DFT results

At the r2SCAN+U level, the calcium nickel ruthenium oxide Ca2NiRuO6 (C2/m, #12) shows a μ0M of 0.41 T and a spin polarization at EF of 100 %.
According to r2SCAN+rVV10 with HSE06 band edges, Nb incorporated on the Mo sublattice (Nb_Mo) in ordered W0.5Mo0.5Se2 (P-6m2, #187) (under the most favorable growth conditions for the defect) has a formation energy at the VBM for charge state 0 of 0.35 eV and a formation energy at the VBM for charge state -1 of 0.44 eV.
According to r2SCAN with HSE06 band edges, N incorporated on the O sublattice (N_O) in Na3OCl (Pm-3m, #221) has a no. of unpaired e⁻ (charge +1) of 2, a no. of unpaired e⁻ (charge 0) of 1 and a no. of unpaired e⁻ (charge -1) of 0.00.
At the DFT-HSE06 level, the (010) surface plane of copper scandium tungsten oxide CuScW2O8 (P-1, #2) (terminated by half a plane of Cu, with O beneath, from the bulk band edges) shows an ionisation energy of 6.39 eV.
According to DFT-r2SCAN, the technetium phosphide TcP3 (Pnma, #62) has an E_hull of 0.0 meV atom⁻¹, an E_coh of 4.63 eV/atom and a volumetric mass density of 5.14 g cm⁻³.
At the r2SCAN+rVV10 level, La2GeI2 (P-3m1, #164) shows an energy cost of exfoliation per unit area (ΔE_exf) of 12.4 meV Å⁻², an exfoliation energy of 43 meV atom⁻¹ and an interlayer binding energy for an energetically more favourable stacking of 12.8 meV Å⁻².
At the r2SCAN with HSE06 band edges level, Mg on In's site in CuInSiS4 (I-4) (in the growth that favours it most) (remark: further charges may be stable) shows a formation energy at the VBM for charge state 0 of 1.08 eV and a formation energy at the VBM for charge state -1 of 1.61 eV.
At the DFT-HSE06 level, Ca on Zr's site in orthorhombic CaZrO3 (Pnma) shows a trap level Et − Ev (3+/2+) of 0.69 eV and a trap depth Ec − Et (3+/2+) of 4.97 eV.
According to r2SCAN+U+rVV10, C4H20MnN4O18V6 (001) (P-1, #2) (terminated by O (out of V2OH), with V, half a plane of O, O, OH, OH2, CH, V2H (out of V2OH) and CNH beneath, from the bulk band edges) has a conduction band minimum below the vacuum level of 5.94 eV.
At the r2SCAN+rVV10 with HSE06 band edges level, Hf incorporated on the Zr sublattice (Hf_Zr) in 1T-zirconium disulfide (under the most favorable growth conditions for the defect) shows a formation energy at the VBM for charge state 0 of -0.03 eV.
According to r2SCAN with HSE06 band edges, Cl incorporated on the O sublattice (Cl_O) in lithium hexatitanate (C2/m, #12) (4i site at (0.16, 0, 0.9), under the growth conditions most favorable for the defect) (remark: further charges may be stable) has a formation energy at the VBM for charge state +1 of -1.97 eV, a formation energy at the VBM for charge state 0 of 1.91 eV and a formation energy at the VBM for charge state -1 of 7.33 eV.
According to DFT-r2SCAN, the (10-12) surface of YScAg2Sn2 (P3m1) (ending in Sn over YScAg and, on the other side, ending in Ag over Sn) has a mean specific surface energy of 1.10 J m⁻² and a tensile surface stress averaged over both faces and all in-plane directions of 1.1 N/m.
According to r2SCAN+rVV10, the (001) surface plane of scandium telluride Sc3Te4 (C2/m, #12) (Te-terminated, with Sc beneath and, on the other side, Sc-terminated, with Te beneath) has a mean specific surface energy of 0.93 J m⁻² and a tensile surface stress averaged over both faces and all in-plane directions of 0.6 N/m.
According to DFT-r2SCAN, the (001) surface plane of La-Mg-Ir-Pd compound La2Mg4IrPd (Amm2, #38) (terminated by half a plane of La, with 2 Mg and Ir beneath and, on the other side, terminated by half a plane of La, with La, 2 Mg and Pd beneath) has a mean specific surface energy of 0.91 J m⁻² and a tensile surface stress averaged over both faces and all in-plane directions of 1.0 N/m.
According to r2SCAN+U, barium manganate(V) (R-3m, #166) has a NN Mn–O separation of 1.67 Å and a NN Ba–O separation of 2.62 Å.
At the r2SCAN with HSE06 band edges level, a Li-on-K antisite defect (Li_K) in potassium lithium aluminum phosphide K2LiAlP2 (Ibam, #72) shows a no. of unpaired e⁻ (charge 0) of 0.00 and a no. of unpaired e⁻ (charge -1) of 1.
At the r2SCAN with HSE06 band edges level, interstitial O in delafossite CuScO2 (R-3m) shows a ZPL energy for electron capture by the 0 charge state of 1.85 eV, an E_rel (e⁻ capture at q = 0) of 0.36 eV, a luminescence band maximum for radiative capture of an electron by the defect with charge 0 of 1.49 eV and a 300 K emission peak width (FWHM) for capture of a CBM electron by the 0 charge state of 0.37 eV.
At the DFT-r2SCAN level, a vacancy–Sn defect pair (V_In–Sn_In) in cubic indium oxide (remark: the host may rearrange around Sn_In–v_In(+1)) shows a metastable trap level Et − Ev (+/0) of 1.08 eV.
According to DFT-r2SCAN, N-niobium pentoxide (30-1) (O-terminated, with NbO2 beneath) has an outward relaxation of surface O atoms relative to the slab center of 0.20 Å.
According to DFT-r2SCAN, Ti4C3N (Pm-3m) has a formation energy from the elements of -1.26 eV/atom.
According to DFT-r2SCAN, the (101) surface of Nb5Ga3 (I4/mcm) (ending in Nb over Ga) has a WF of 4.03 eV.
According to r2SCAN+rVV10 with HSE06 band edges, a B vacancy (V_B) in h-boron nitride (P63/mmc, #194) has a ZPL energy for electron capture by the 0 charge state of 3.94 eV, an E_rel (e⁻ capture at q = 0) of 0.39 eV, a ⟨ħω⟩ (e⁻ capture, initial q = 0) of 128 meV, a S (Huang–Rhys, lower bound) for e⁻ capture at q = 0 of 3.0, a classical ΔEb for nonradiative electron capture at charge 0 of 8.16 eV and a luminescence band maximum for radiative capture of an electron by the defect with charge 0 of 3.55 eV.
According to DD-RSH-CAM, H in an interstitial position (H_i) in strontium gallate (P21/c, #14) has a trap level Et − Ev (+/-) of 5.46 eV and a trap depth Ec − Et (+/-) of 1.16 eV.
According to PBE0, a N–Ta defect pair (N_i–Ta_Hf) in monoclinic hafnium oxide (remark: Ta_Hf–N_i(-2) can rearrange into a lower defect; Ta_Hf–N_i can rearrange into a lower defect; N_i(-3) can rearrange into a lower defect; the host may rearrange around N_i(-3); N_i can rearrange into a lower defect) has a binding energy Eb for Ta_Hf^{•} + N_i′′′ ⇌ (Ta_Hf-N_i)′′ (positive = bound) of 1.10 eV.